Calculated properties

| formula | symmetry | system | functional | result |
|---|---|---|---|---|
| Zn4Sb3PI4 | Cm | - | rev-vdW-DF2 | volume 32.5 A^3/atom |
| Sr$_{2}$RhCuO$_{6}$ | - | thin film exposing the (100) face, around 10 Å in thickness | GGA-PBEsol | D(E) averaged from about 0.2 eV below to about 0.2 eV above E$_{F}$ 0.451 states/eV per atom; spin polarisation in the vicinity of the Fermi level -35.09 %; largest on-site spin moment 0.862 Bohr magnetons |
| tetragonal Fe$_{5}$Pt$_{3}$PdNi (110) | P4mm, #99 | d$_{slab}$ = 3.8 Å | HSE06 hybrid DFT | computed E$_{gap}$ 0.00 eV |
| monoclinic SnGe$_{2}$STe$_{2}$ | Pm, #6 | P-for-S substitution (P$_\text{S}$) (next to 4 Ge and 2 Sn), 1 of 4 replaced | HSE06 hybrid DFT | computed widest gap in the density of states around E$_{F}$ 0.595 eV; computed energy of the lowest unoccupied state relative to the highest occupied state 0.000 eV |